First-principles data

r2SCAN meta-GGA predicts that Cr2NiIn [C2/m] has an atomic volume of 15 A^3/atom.

r2SCAN meta-GGA predicts that C5Cr2SiTi4 [P63/mmc] has a ΔEf of -0.7 eV per atom.

PBEsol+DMFT at 600 K with J = 0.45 eV and a fixed double counting predicts that CoPd3Se [P21] (j: 0.45, double counting: fixed, bands: pbesol, kelvin: 600) has a magnetic-ion contribution to the states at the poorer edge of the DMFT gap (0 if there is no gap or a wide band sets it) of 0.00 %.

r2SCAN+DMFT at 600 K with a fixed double counting gives Ni11Ir [P-3m1] (double counting: fixed, bands: r2scan, kelvin: 600) a magnetic-ion contribution to the states at the poorer edge of the DMFT gap (0 if there is no gap or a wide band sets it) of 0.00 %.